DFT results

We ran PBEsol on the Ru solute atom at the (100) surface of copper in Fm-3m, cubic (unreconstructed, with the step along [011], on the vicinal (9 -1 1) surface with terraces 11.4 Å wide, one Ru per 7.6 Å of step, with Ru in place of a step-edge Cu atom) and found that its height relative to the unrelaxed step edge is -0.06 angstrom, its lateral offset from the unrelaxed step edge toward the lower terrace is -0.09 angstrom and its closest Ru-Cu contact is 2.47 angstrom.